Calculated properties

[DFT-HSE06] Ta2CuAl in I4/mmm (remark: without LO-TO splitting): highest Γ-point phonon frequency = 355 cm^-1
[DFT (LDA)] Hg2Cd2PbSe5 in I-4m2 (remark: without LO-TO splitting): highest Γ-point phonon frequency = 189 cm^-1
[DFT-PBEsol] Al3CuPt2 in P-3m1 (remark: without LO-TO splitting): highest Γ-point phonon frequency = 304 cm^-1
[DFT-PBEsol] Cs2AgRhCl6 in P-3m1, +1% biaxial strain in the (10-10) plane (remark: without LO-TO splitting): highest Γ-point phonon frequency = 314 cm^-1
[DFT-r2SCAN] chalcopyrite AlCuSe2, biaxially strained by +2% in the (100) plane (remark: without LO-TO splitting): highest Γ-point phonon frequency = 363 cm^-1
[MACE-MPA-0 (machine-learned potential)] InPd9Sb2 in P-3m1 (remark: without LO-TO splitting): highest Γ-point phonon frequency = 184 cm^-1
[DFT-r2SCAN] ZnMgCs2STe2 in Cm (remark: without LO-TO splitting): highest Γ-point phonon frequency = 383 cm^-1
[BLYP] LiBSe2 in I-42d (remark: without LO-TO splitting): highest Γ-point phonon frequency = 550 cm^-1
[MACE-MPA-0 (machine-learned potential)] Ca2Zn3 in Immm (remark: without LO-TO splitting): highest Γ-point phonon frequency = 165 cm^-1
[DFT-PBEsol] Nb2BAs in P63/mmc (remark: without LO-TO splitting): highest Γ-point phonon frequency = 622 cm^-1
[SevenNet-0 (machine-learned potential)] Rb3YCl6 in R-3, on the lattice of Rb3LaCl6 (remark: without LO-TO splitting): highest Γ-point phonon frequency = 239 cm^-1
[DFT-r2SCAN] CsKNa2Te2 in P4mm, +2.4% biaxial strain in the (110) plane (remark: without LO-TO splitting): highest Γ-point phonon frequency = 174 cm^-1
[HSE06+D3(BJ)] Al2B in P-3m1, at the lattice parameters of Al2C (remark: without LO-TO splitting): highest Γ-point phonon frequency = 661 cm^-1
[PET-OMAD-S (machine-learned potential)] AgAuYIn in F-43m (remark: without LO-TO splitting): highest Γ-point phonon frequency = 159 cm^-1
[DFT-PBEsol] MgBe3S3Se in P3m1 (remark: without LO-TO splitting): highest Γ-point phonon frequency = 629 cm^-1
[DFT-r2SCAN] Zn4Hg3Te7 in I-4m2 (remark: without LO-TO splitting): highest Γ-point phonon frequency = 186 cm^-1